DFT results

formula; symmetry; method; result
GaCoIr2; #123; r²SCAN; "color coordinate L* 78; a* -2; colour coordinate b* -1; CIELAB chroma C* 2"
Mg2KCl5; #63; r²SCAN; "K-site Vzz -1.63 ×10²¹ V/m²; (Vxx − Vyy)/Vzz at the K site 0.30; K NQCC (absolute value) 2.37 MHz; highest nuclear quadrupole resonance frequency of potassium 1.20 MHz; Mg-site Vzz 1.14 ×10²¹ V/m²; (Vxx − Vyy)/Vzz at the Mg site 0.41"
La3RuCu; C2/m; r²SCAN; N(EF) 0.67 per eV per atom
AlMgSc; #194; r²SCAN; "absorptive part of the interband relative permittivity at 0.5 eV 48; absorptive part of the interband relative permittivity at 0.75 eV 52; absorptive part of the interband relative permittivity at 1 eV 31; absorptive part of the interband relative permittivity at 1.25 eV 22; absorptive part of the interband relative permittivity at 1.5 eV 21; absorptive part of the interband relative permittivity at 2 eV 13"
U2ScK3O9; #164; HSE; calculated band gap Eg 3.64 eV
K2Li2SiO4; P-1; r²SCAN + spin-orbit coupling; "spin-splitting energy ΔE (VB) 0.00 meV; valence-band spin-splitting coefficient α 0.00 eV Å; energy separation of the spin-split conduction bands 0.00 meV; spin-splitting coefficient αCB 0.00 eV Å"
Y5Co5In; Cmcm; r²SCAN; "5p-projected electron count per In site in the occupied bands 2.5; centre of gravity of the occupied In 5p states with respect to the Fermi energy -2.39 eV"
LiNaCsBr3; #63; r²SCAN+rVV10; "5p-projected electron count per Cs site in the occupied bands 6.0; normalized first moment of the occupied Cs 5p projected density of states about the VBM -6.37 eV; 4p-projected electron count per Br site in the occupied bands 5.8; normalized first moment of the occupied Br 4p projected density of states about the VBM -0.82 eV"
Pt5Zn; C2/m; r²SCAN; "bare conduction-electron plasma energy Ep 5.88 eV; smallest principal value of unscreened ħω_p 4.32 eV; plasmonic figure of merit −ε′/ε″ at 633 nm 0.86; solar energy absorption of an opaque layer 25 %; fraction of daylight transmitted by a 10-nm-thick film 21 %; energy width ΔE of the hyperbolic window 0.00 eV"
WNi2Si3; Pmc21; r²SCAN; formation energy per atom -0.37 eV atom⁻¹
GaFeNb; #74; r²SCAN; V/N 14.4 Å^3/atom
La4ON3; #221; r²SCAN; "2p-projected electron count per N site in the occupied bands 4.0; centre of gravity of the occupied N 2p states with respect to the Fermi energy -2.48 eV"
TiIn2Br2Cl4; #12; r²SCAN+U+rVV10; "5s-projected electron count per In site in the occupied bands 1.9; normalized first moment of the occupied In 5s projected density of states about the VBM -2.19 eV; 5p-projected electron count per In site in the occupied bands 0.8; 3d-projected electron count per Ti site in the occupied bands 2.4; 4p-projected electron count per Br site in the occupied bands 5.3; normalized first moment of the occupied Br 4p projected density of states about the VBM -2.44 eV"
CuNiHf4; #123; r²SCAN; "average partial charge on hafnium by Bader partitioning 0.74 e; average partial charge on nickel by Bader partitioning -1.39 e; average partial charge on copper by Bader partitioning -1.19 e"
NiTaTe5; #63; r²SCAN+rVV10; "C_abs/V of a small sphere in water (400–700 nm) 16 μm²/μm³; C_abs/V of a small sphere in water (700–1350 nm) 5.8 μm²/μm³"
V5NbC3; #12; r²SCAN; "C_abs/V of a small sphere in water (400–700 nm) 13 μm²/μm³; C_abs/V of a small sphere in water (700–1350 nm) 4.9 μm²/μm³"